When CdZnW2O8 in P2 (+3% uniaxial strain along [010]) is calculated with HSE06@PBE, the calculated Eg is 4.63 eV.
We ran r2SCAN on Ge4ScBi3Te10 in Pm (+1.5% biaxial strain in the (001) plane, other dimensions held) (remark: doubtful) and found that its calculated Eg is 0.50 eV.